First-principles data

When In6N4PAs (P3m1) is calculated with vdW-DF-C09, the heat of formation is -0.03 eV per atom.